PBE+D3(BJ) run on Zr2Mo2S7Br (space group Pm), close pair finished: shortest Br–Br distance = 3.336 Å